1. Ru$_2$IrO$_6$, (0001) thin film, approximately 8 Å thick, {111} in cubic notation, with selenium replacing the outermost oxygen: rMS-RPBEl work function Φ 5.05 eV
2. fluorite-type PtSn$_2$, (311) surface plane, 9.7 Å thin film: r2SCAN+rVV10 work function Φ 4.64 eV
3. SrRuGa, (101) thin film, approximately 8 Å thick, indexed in the ordered unit cell, with Ge on the outermost Ga sites: GGA-PBEsol work function Φ 3.72 eV
4. La$_2$Al$_2$Ge [Cmcm], (100) surface plane, 6.1 Å thin film: HSE (remark: doubtful: the cells may differ in a second way, such as a distortion that only some of them made, so their differences needn't come from the stated change) work function Φ 3.19 eV
5. Sc$_4$AsS$_3$ [I4/mmm], (100) surface plane, 10.4 Å thin film: GGA-PBEsol work function Φ 3.15 eV
6. Zr$_3$S$_2$Se$_4$, neutral Se vacancy (site 2 of 2) in a sheet, simulation box of 27 atoms: r2SCAN+rVV10 (remark: doubtful) work function Φ 4.95 eV
7. Cu2In2Sb [C2/m], (100) surface, 4.3 Å film: DFT-LDA work function Φ 4.69 eV
8. Ir$_3$CuZn$_4$ [I4/mmm], (100) surface plane, 4.2 Å thin film: r2SCAN+SOC work function Φ 4.64 eV
9. Ni8Ga2Sb, (001) film, about 11 Å thick (on the ordered crystal's own axes), with Co for the outermost Ni: r²SCAN work function Φ 4.32 eV
10. BaLaAu$_2$Sn$_2$ [P-3m1], (11-20) surface plane, 9.6 Å thin film: HSE work function Φ 3.57 eV
11. Ti$_2$ZnAl$_3$ [P6$_3$/mmc], (10-10) surface plane, 4.4 Å thin film: GGA-PBEsol work function Φ 4.19 eV
12. NbPdSi [P-62m], (10-10) surface plane, 3.7 Å thin film: r2SCAN+rVV10 work function Φ 4.67 eV
13. AgCu$_2$Sn$_4$ [R-3m], (10-11) surface plane, 11.2 Å thin film: HSE work function Φ 4.25 eV
14. SrCu$_4$Ga$_4$ [I4/m], (101) surface plane, 7.9 Å thin film: BLYP work function Φ 3.80 eV
15. Sc$_2$CuGa$_2$ [C2/m], (010) surface plane, 4.1 Å thin film: r²SCAN work function Φ 3.82 eV
16. SrRhBi [P2$_1$/m], (010) surface plane, 9.0 Å thin film: GGA-PBEsol work function Φ 3.91 eV
17. CoCu [R-3m], (10-11) surface plane, 8.5 Å thin film: HISS work function Φ 4.47 eV
18. Pt$_3$Ni$_4$ [R-3m], (11-20) surface plane, 4.0 Å thin film: r²SCAN work function Φ 4.63 eV
19. Pt$_3$TaTeSe$_7$ [Pm], two-dimensional crystal, number of layers: 2: vdW-DF3-opt2 (remark: doubtful) work function Φ 4.91 eV
20. SrMgAu [Pnma], (010) surface plane, 8.9 Å thin film: BEEF-vdW work function Φ 3.21 eV
21. HfZrTi$_2$As$_2$ [I4mm], (100) surface plane, 3.7 Å thin film: GGA-PBEsol work function Φ 3.82 eV
22. ScNiP [Pnma], (100) surface, 12.5 Å film: DFT-LDA work function Φ 4.50 eV
23. CaPtSi [Pnma], (010) surface plane, 4.3 Å thin film: HSE (remark: doubtful) work function Φ 2.77 eV
24. HfZr$_2$NbN$_4$ [R-3m], (11-20) surface plane, 8.0 Å thin film: TM work function Φ 3.41 eV
25. Mn$_2$Pd$_3$Au$_6$ [C2/m], (001) surface plane, 9.8 Å thin film: optB86b-vdW work function Φ 5.11 eV
26. MgPd$_2$Zn [P4/mmm], (110) surface plane, 8.3 Å thin film: DFT-LDA work function Φ 4.10 eV
27. SrCa4Au2, (001) film, about 8 Å thick (on the ordered crystal's own axes), with Mg for the outermost Ca: r²SCAN work function Φ 2.82 eV
28. BaVS3 [C2221], (110) surface, 17.2 Å film: GGA-PBEsol work function Φ 3.45 eV
29. awaruite (Ni$_3$Fe), (311) surface plane, 6.3 Å thin film: HSE (remark: doubtful: the run may have ended in a false, metastable or unconverged electronic or spin state) work function Φ 4.10 eV
30. MgIn$_3$Sn$_2$, (010) thin film, with a thickness of about 14 Å, orientation given in the ordered crystal's own axes: DFT-LDA work function Φ 4.39 eV
31. Ba$_2$LaO$_3$, (001) thin film, approximately 12 Å thick, indexed in the ordered unit cell, with Ca on the outermost Ba sites: BLYP work function Φ 0.90 eV
32. MoCoNi$_2$ [Cmcm], (001) surface plane, 8.3 Å thin film: r2SCAN+rVV10 work function Φ 5.23 eV